* ordered Sn0.5Ge0.5CrTe3, atomically thin sheet: PW91 (remark: doubtful: it includes the strain energy of another functional's geometry) energy of mixing from GeCrTe3 and SnCrTe3 as such sheets 7.955 meV/atom